Computed values

DFT-r2SCAN gives Zr4Fe3Ru (space group P4/mmm) a d ln M/d ln V of 3.09 and a bulk modulus of 142 GPa.
r2SCAN+U predicts that rhombohedral Mg₂FeIrO₆ (space group R3) has a d ln M/d ln V of 0.38 and a bulk modulus of 181 GPa.
DFT-r2SCAN predicts that tetragonal Fe₂Co₂NiIrGa₂ (space group P4̄m2) has a d ln M/d ln V of 0.45 and a bulk modulus of 198 GPa.
DFT-r2SCAN gives monoclinic Ni₂FeSe₄ (space group C2/m) a d ln M/d ln V of 1.11 and a bulk modulus of 67.4 GPa.
DFT-r2SCAN predicts that tetragonal La₂NiRh₃Si₄ (space group P4̄m2) has a d ln M/d ln V of 4.36 and a bulk modulus of 142 GPa.
DFT-r2SCAN gives cubic MnFeIrGa (space group F4̄3m) a d ln M/d ln V of 1.04 and a bulk modulus of 165 GPa.
DFT-r2SCAN gives tetragonal CrCuAl (space group P4/nmm) a d ln M/d ln V of 3.55 and a bulk modulus of 111 GPa.
DFT-r2SCAN predicts that LaFe2P2 (space group I4/mmm) has a d ln M/d ln V of 1.35 and a bulk modulus of 93.7 GPa.